{"compound": "orthorhombic DyAl", "space_group": "Pbcm", "method": "r²SCAN", "permittivity at 633 nm (ε1)": -3.0, "permittivity at 633 nm (ε2)": 20}
{"compound": "Zr2PdGa8", "space_group": "P4/mmm", "method": "r²SCAN", "permittivity at 633 nm (ε1)": -2.6, "permittivity at 633 nm (ε2)": 21}
{"compound": "1T-TaS2", "space_group": "P-3m1", "method": "r2SCAN+rVV10", "permittivity at 633 nm (ε1)": -0.97, "permittivity at 633 nm (ε2)": 8.1}
{"compound": "tetragonal CaCoRuP2", "space_group": "I-4m2", "method": "r²SCAN", "permittivity at 633 nm (ε1)": 3.5, "permittivity at 633 nm (ε2)": 14}
{"compound": "orthorhombic SrAg2Zn10", "space_group": "Fmmm", "method": "r²SCAN", "permittivity at 633 nm (ε1)": -20, "permittivity at 633 nm (ε2)": 19}
{"compound": "orthorhombic Y3Mg2Pt3In", "space_group": "Amm2", "method": "r²SCAN", "permittivity at 633 nm (ε1)": -0.92, "permittivity at 633 nm (ε2)": 15}
{"compound": "orthorhombic CaMg5Ag6", "space_group": "Immm", "method": "r²SCAN", "permittivity at 633 nm (ε1)": -22, "permittivity at 633 nm (ε2)": 9.5}
{"compound": "WNi2Pt6", "space_group": "C2/m", "method": "r²SCAN", "permittivity at 633 nm (ε1)": -12, "permittivity at 633 nm (ε2)": 36}
{"compound": "orthorhombic Cu2AuIn", "space_group": "Pmmn", "method": "r²SCAN", "permittivity at 633 nm (ε1)": -12, "permittivity at 633 nm (ε2)": 6.6}
{"compound": "orthorhombic TiCoB", "space_group": "Pnma", "method": "r²SCAN", "permittivity at 633 nm (ε1)": 6.8, "permittivity at 633 nm (ε2)": 28}
{"compound": "Ca2Pd3Pt", "space_group": "R-3m", "method": "r²SCAN", "permittivity at 633 nm (ε1)": -8.8, "permittivity at 633 nm (ε2)": 15}
{"compound": "Ca3ZrRh4", "space_group": "P4/mmm", "method": "r²SCAN", "permittivity at 633 nm (ε1)": -6.0, "permittivity at 633 nm (ε2)": 11}
{"compound": "cubic CaPt2In3", "space_group": "Pn-3m", "method": "r²SCAN", "permittivity at 633 nm (ε1)": -13, "permittivity at 633 nm (ε2)": 11}
{"compound": "orthorhombic Pd3GaAs", "space_group": "Pmc21", "method": "r²SCAN", "permittivity at 633 nm (ε1)": -3.9, "permittivity at 633 nm (ε2)": 19}
{"compound": "VWMo2", "space_group": "P4/mmm", "method": "r²SCAN", "permittivity at 633 nm (ε1)": -2.5, "permittivity at 633 nm (ε2)": 27}
{"compound": "hexagonal VIrSi", "space_group": "P-6m2", "method": "r²SCAN", "permittivity at 633 nm (ε1)": 4.9, "permittivity at 633 nm (ε2)": 22}
{"compound": "tetragonal La2MgCoAl", "space_group": "P4/mmm", "method": "r²SCAN", "permittivity at 633 nm (ε1)": -6.1, "permittivity at 633 nm (ε2)": 15}
{"compound": "Sr2RhPt3Zn4", "space_group": "P-4m2", "method": "r²SCAN", "permittivity at 633 nm (ε1)": -7.3, "permittivity at 633 nm (ε2)": 20}
{"compound": "tetragonal ZrNb4Mo5", "space_group": "P4/mmm", "method": "r²SCAN", "permittivity at 633 nm (ε1)": -4.4, "permittivity at 633 nm (ε2)": 21}
{"compound": "orthorhombic Ni8Ge2B3", "space_group": "Pmmn", "method": "r²SCAN", "permittivity at 633 nm (ε1)": -2.2, "permittivity at 633 nm (ε2)": 25}
{"compound": "Ca2NiCoN2", "space_group": "P42/mnm", "method": "r²SCAN", "permittivity at 633 nm (ε1)": 0.74, "permittivity at 633 nm (ε2)": 12}
{"compound": "Ra2LaIrO6", "space_group": "Fm-3m", "method": "r²SCAN", "permittivity at 633 nm (ε1)": 5.8, "permittivity at 633 nm (ε2)": 0.51}
{"compound": "hexagonal ZrSbH", "space_group": "P-6m2", "method": "r²SCAN", "permittivity at 633 nm (ε1)": 2.9, "permittivity at 633 nm (ε2)": 27}
{"compound": "monoclinic Hf2TaSe6", "space_group": "C2/m", "method": "r2SCAN+rVV10", "permittivity at 633 nm (ε1)": 7.6, "permittivity at 633 nm (ε2)": 15}
{"compound": "tetragonal ScZr4Ru5", "space_group": "P4/mmm", "method": "r²SCAN", "permittivity at 633 nm (ε1)": 2.9, "permittivity at 633 nm (ε2)": 23}
{"compound": "tetragonal ScPd5Ga", "space_group": "P4/mmm", "method": "r²SCAN", "permittivity at 633 nm (ε1)": 13, "permittivity at 633 nm (ε2)": 27}
{"compound": "tetragonal MgIr2Si2", "space_group": "P4/nmm", "method": "r²SCAN", "permittivity at 633 nm (ε1)": -3.6, "permittivity at 633 nm (ε2)": 26}
{"compound": "monoclinic La3Pt2Si4", "space_group": "C2/m", "method": "r²SCAN", "permittivity at 633 nm (ε1)": 2.2, "permittivity at 633 nm (ε2)": 12}
{"compound": "LaY6Se8", "space_group": "Fm-3m", "method": "r2SCAN+rVV10", "permittivity at 633 nm (ε1)": -0.48, "permittivity at 633 nm (ε2)": 1.6}
{"compound": "hexagonal Ta4SnB3", "space_group": "P63/mmc", "method": "r²SCAN", "permittivity at 633 nm (ε1)": 7.9, "permittivity at 633 nm (ε2)": 18}
{"compound": "monoclinic Nb3AuSn", "space_group": "P21/m", "method": "r²SCAN", "permittivity at 633 nm (ε1)": 1.0, "permittivity at 633 nm (ε2)": 26}
{"compound": "orthorhombic Ba4Au3In", "space_group": "Pmm2", "method": "r²SCAN", "permittivity at 633 nm (ε1)": -4.5, "permittivity at 633 nm (ε2)": 8.1}